First-principles data

With TM, we obtain for NaAg2BiBr3Cl3 [No. 1] (remark: doubtful: it includes the strain energy of another functional's geometry) a NaAg2BiBr6–NaAg2BiCl6 mixing energy (R3 endmembers as reference) of 3.857 meV/atom.